First-principles data

a free-standing (001) film of 2 cation layers cut from polar orthorhombic (Pca21) HfO2 (polar axis c, with 2 × (O replaced by 2 F) on each face per 26 Å² cell, faces named by its polarization as cut) was studied in one-shot HSE06 on r2SCAN+rVV10 orbitals and geometries (remark: not checked against measurements; the film left that phase as it relaxed, and what it became depends on the search), where its excess energy per surface area (mean of both faces, relative to the crystal and free HF and H2O at 0 K) equals -1.458 J/m² and its energy relative to the bulk monoclinic (P21/c) phase and free HF and H2O at 0 K equals -1120.4 meV per cation.